Computed values

Formula, Space group, Method, Result
HfOS, P213, HSE06 hybrid DFT, calculated band-gap energy 4.01 eV
CdI2-type ZrSe2, -, r2SCAN+rVV10, mean atomic volume 25.6 A^3/atom
Mn2Au3Sb3, Imm2, r2SCAN+rVV10, volumetric mass density 9.45 g/cm3; energy relative to the most stable decomposition products 46 meV/atom; cohesive energy E_c 3.50 eV/atom; total DOS at the Fermi energy 0.29 per eV per atom
HfAgSn2, I-4m2, r2SCAN meta-GGA, formation energy -0.10 eV/atom